## an N vacancy in a stack of monoclinic ZrO2(010) between TiN(001) electrodes with 5.5 more O per nm², in the electrode's outer plane at interface 1, at a site bonded to 5 Ti, 9.2×10¹³ per cm²
hybrid DFT (HSE06) results
remark: one site in one model; the defect moves or rebonds away from this site; includes a wider rearrangement of the stack; not checked against measurements
formation energy at the metal gate Fermi level, chemical potential from N2 molecules: -0.94 eV